trigonal ZnRaO2 (P3_121, No. 152) / r²SCAN / first-neighbor distance r(Zn–O) 1.93 Å / first-neighbor distance r(Ra–O) 2.77 Å
monoclinic K2Cu3ZnP3O12F (P2_1/m, No. 11) / r²SCAN+U / Vzz(Zn) 1.71 ×10²¹ V/m² / asymmetry parameter of the electric field gradient at Zn 0.37 / magnitude of the Zn quadrupole coupling constant 5.03 MHz / highest-frequency Zn NQR line 1.47 MHz / Vzz(F) 8.22 ×10²¹ V/m² / asymmetry parameter of the electric field gradient at F 0.88
cubic In12AgSr4 (Im-3m, No. 229) / r²SCAN / real part of the dielectric function at 633 nm -19 / Im(ε) at 633 nm 16
cubic VNa3P3O9N (P2_13, No. 198) / r²SCAN+U shifted to the HSE06 gap / long-wavelength index of refraction 1.62 / high-frequency relative permittivity 2.64 / real part of the complex refractive index at 589 nm 1.64 / Abbe's number 50 / absorption threshold for vertical transitions at α = 1 μm⁻¹ 3.45 eV / theoretical offset of the absorption onset above the band gap 0.02 eV